Calculated properties

[PET-MAD-S 1.6 (machine-learned potential)] monoclinic BaAgBiTe3 in P21/m, no. 11 (remark: without LO-TO splitting): highest zone-center phonon frequency = 123 cm-1
[QSGW] SnSiO4 in Cmmm, -4.5% biaxial strain in the (001) plane, other dimensions held: calculated band gap = 7.1 eV
[r2SCAN meta-GGA] MgCd3S2Te2 in P3m1: mean electron effective mass = 0.15 m_e
[GGA-PBEsol] cubic Ca2AgCd in Fm-3m, no. 225: density of states within about 0.2 eV of the Fermi level = 0.791 states/eV per atom, mean Fermi velocity = 5.786 10⁵ m/s, shear modulus (Hill average) = 17.47 GPa, Young's modulus (Hill average) = 45.61 GPa, elastic constant C11 = 53.35 GPa, elastic constant C12 = 31.86 GPa